Calculated properties

Boltzmann equation in PET-MAD, on a structure that the potential relaxed and DFT didn't run on MgCd₃Te₄ (#121), temperature: 300 finished: mean phonon thermal conductivity κ_ph at 300 K from the Peierls-Boltzmann equation with a learned interatomic potential = 4.54 W m⁻¹ K⁻¹, κ_ph at 300 K along the most thermally conductive direction, from the BTE using a machine learning potential (MLP) = 4.61 W m⁻¹ K⁻¹, lowest directional lattice thermal conductivity at 300 K from the Boltzmann transport equation with a machine-learning interatomic potential = 4.41 W m⁻¹ K⁻¹, highest-to-lowest directional ratio of lattice thermal conductivity κ_l at 300 K obtained by solving the BTE with a machine learning potential (MLP) = 1.05, MLIP-BTE average κ_lat at 300 K with no isotope scattering = 4.61 W m⁻¹ K⁻¹, average phonon broadening relative to mode frequency at 300 K from the BTE with a machine-learning force field = 1.87 %
Boltzmann equation in PET-MAD, on a structure that the potential relaxed and DFT didn't run on BaZrTe3 (Pnma), temperature: 300, grain: 20 finished: mean phonon thermal conductivity κ_ph at 300 K from the Peierls-Boltzmann equation with a learned interatomic potential = 1.16 W m⁻¹ K⁻¹, κ_ph at 300 K along the most thermally conductive direction, from the BTE using a machine learning potential (MLP) = 1.83 W m⁻¹ K⁻¹, lowest directional lattice thermal conductivity at 300 K from the Boltzmann transport equation with a machine-learning interatomic potential = 0.74 W m⁻¹ K⁻¹, highest-to-lowest directional ratio of lattice thermal conductivity κ_l at 300 K obtained by solving the BTE with a machine learning potential (MLP) = 2.48, MLIP-BTE average κ_lat at 300 K with no isotope scattering = 1.16 W m⁻¹ K⁻¹, average phonon broadening relative to mode frequency at 300 K from the BTE with a machine-learning force field = 2.52 %
Boltzmann equation in PET-MAD, on a structure that the potential relaxed and DFT didn't run on Al4TiO8 (C2/m), temperature: 300 finished: mean phonon thermal conductivity κ_ph at 300 K from the Peierls-Boltzmann equation with a learned interatomic potential = 14.48 W m⁻¹ K⁻¹, κ_ph at 300 K along the most thermally conductive direction, from the BTE using a machine learning potential (MLP) = 25.42 W m⁻¹ K⁻¹, lowest directional lattice thermal conductivity at 300 K from the Boltzmann transport equation with a machine-learning interatomic potential = 7.63 W m⁻¹ K⁻¹, highest-to-lowest directional ratio of lattice thermal conductivity κ_l at 300 K obtained by solving the BTE with a machine learning potential (MLP) = 3.33, MLIP-BTE average κ_lat at 300 K with no isotope scattering = 14.54 W m⁻¹ K⁻¹, average phonon broadening relative to mode frequency at 300 K from the BTE with a machine-learning force field = 2.02 %
Boltzmann equation in PET-OMAD, on a structure that the potential relaxed and DFT didn't run on AgPtO2 (P2/m), temperature: 300 finished: mean phonon thermal conductivity κ_ph at 300 K from the Peierls-Boltzmann equation with a learned interatomic potential = 7.05 W m⁻¹ K⁻¹, κ_ph at 300 K along the most thermally conductive direction, from the BTE using a machine learning potential (MLP) = 12.89 W m⁻¹ K⁻¹, lowest directional lattice thermal conductivity at 300 K from the Boltzmann transport equation with a machine-learning interatomic potential = 2.05 W m⁻¹ K⁻¹, highest-to-lowest directional ratio of lattice thermal conductivity κ_l at 300 K obtained by solving the BTE with a machine learning potential (MLP) = 6.30, MLIP-BTE average κ_lat at 300 K with no isotope scattering = 7.12 W m⁻¹ K⁻¹, average phonon broadening relative to mode frequency at 300 K from the BTE with a machine-learning force field = 6.17 %